| compound | space group | case | method | result |
|---|---|---|---|---|
| Nb4W5 | I4/mmm | +3.6% uniaxial strain along [110], other dimensions held | vdW-DF-C09 | D(E) averaged from about 0.2 eV below to about 0.2 eV above EF 0.602 states/eV per atom |
| Ba1 In3 Mg1 | I-4m2, no. 119 | +1.5% uniaxial deformation along [100] | DFT-PBEsol | D(E) averaged from about 0.2 eV below to about 0.2 eV above EF 0.332 states/eV per atom; energy relative to the unstrained structure 0.957 meV per atom; axial stress under uniaxial loading (tensile positive) 0.860 GPa |
| Cu1 Ga1 Pt1 Sc1 | F-43m, no. 216 | - | DFT (LDA) | D(E) averaged from about 0.2 eV below to about 0.2 eV above EF 0.474 states/eV per atom; average vF 5.561 10⁵ m/s |
| Nb7 Sn1 | I4/mmm, no. 139 | - | DFT-r2SCAN | D(E) averaged from about 0.2 eV below to about 0.2 eV above EF 1.139 states/eV per atom |
| palladium diselenide (PdSe2) | Pnnm, no. 58 | - | r2SCAN-L | D(E) averaged from about 0.2 eV below to about 0.2 eV above EF 0.570 states/eV per atom |
| Ni1 Pt1 Si4 Zr2 | Pm, no. 6 | (100) biaxial strain, ε∥ = +3%, ε⊥ = 0 | DFT-r2SCAN | D(E) averaged from about 0.2 eV below to about 0.2 eV above EF 0.503 states/eV per atom; energy relative to the unstrained structure 26.16 meV per atom; mean in-plane stress σ∥ (positive = tensile) 8.291 GPa |
| ordered Sn0.6Ge0.4 | Cm, no. 8 | [100], [010] shear strain component = +3.6% | HSEsol | D(E) averaged from about 0.2 eV below to about 0.2 eV above EF 0.372 states/eV per atom |
| As2 Cr1 Zr6 | P-62m, no. 189 | pressurized to 5 GPa | DFT-PBEsol | D(E) averaged from about 0.2 eV below to about 0.2 eV above EF 0.777 states/eV per atom |
| Cu2 Sc1 Zn1 | Fm-3m, no. 225 | - | DFT-PBEsol | D(E) averaged from about 0.2 eV below to about 0.2 eV above EF 0.618 states/eV per atom; average vF 4.905 10⁵ m/s; Voigt–Reuss–Hill shear modulus 33.76 GPa; isotropic Young's modulus in the Voigt–Reuss–Hill (VRH) scheme 92.13 GPa; elastic tensor component C11 138.9 GPa; elastic tensor component C12 100.2 GPa |
| Al1 Hf3 N1 | Cmcm, no. 63 | - | DFT (LDA) | D(E) averaged from about 0.2 eV below to about 0.2 eV above EF 0.498 states/eV per atom |
| In1 Ni2 Pd1 Sb1 | P3m1, no. 156 | under biaxial strain of +1% in the (0001) plane | BEEF-vdW | D(E) averaged from about 0.2 eV below to about 0.2 eV above EF 0.600 states/eV per atom; energy relative to the unstrained structure 2.372 meV per atom; mean in-plane stress σ∥ (positive = tensile) 2.259 GPa |
| Be1 Hg1 Se4 Sn2 | P2/m, no. 10 | - | DFT-PBEsol | D(E) averaged from about 0.2 eV below to about 0.2 eV above EF 0.253 states/eV per atom |